Computed values

- Ba4Sn2Bi5 intermetallic (P2/m, no. 10): Meep, on r²SCAN+rVV10 polarization extinction ratio (PER) of the wire grid at 193 nm 10.8 dB, wire-grid transmission for the passed polarisation at 193 nm 25 %